1. orthorhombic Al<sub>2</sub>MgSe<sub>4</sub> (Ima2, no. 46), C2 order: WC hole eff. mass (directional harmonic avg.) 0.813 m0